DFT results

Si₂Sn₃ in Imma; SevenNet-0 (machine-learned potential); Debye temperature (elastic): 198.1 K
Rb2O in Pnma, on the lattice of K2O; PBEsol; Debye temperature (elastic): 241.1 K
C₂Sc₂Ta in C2/c; PBEsol; Debye temperature (elastic): 548.4 K
CdMg4S3Te2 in Imm2; r2SCAN; Debye temperature (elastic): 246.0 K
Al₃AsBP₃ in P3m1; HSE06; Debye temperature (elastic): 537.0 K
MoRu₅ in Cmmm; PBEsol; Debye temperature (elastic): 522.5 K
Cu₂HfZn in P4/mmm, at the lattice parameters of TiCu₂Zn; PBEsol; Debye temperature (elastic): 316.4 K
O₃PbRu in P2₁/m; HSE06; Debye temperature (elastic): 277.8 K
Zr3GeN in Cmcm; HSE06; Debye temperature (elastic): 490.0 K
BiCsSr in P4/nmm; PBEsol; Debye temperature (elastic): 111.5 K
AlMo₂Rh in P4/mmm, at the lattice parameters of Mo₂RhCo; r2SCAN; Debye temperature (elastic): 491.4 K
BIn₅P₄Sb₂ in Pm; PET-OMAD-S (machine-learned potential); Debye temperature (elastic): 266.0 K
Cd₂CuC₁₀N₄O₈H₁₄Cl₄ in P1̄; HSE06; Debye temperature (elastic): 249.1 K
Mn₅WZr₄ in P4/mmm, at the lattice parameters of Ti₄WMn₅; PBEsol; Debye temperature (elastic): 443.4 K
MgAgGaSe3 in Cm; PBEsol; Debye temperature (elastic): 201.5 K
Hg₂MgTe₅Zn₂ in R3m, ordered, space group R3m, 36% unlike pairs; PET-OMat-S (machine-learned potential); Debye temperature (elastic): 164.8 K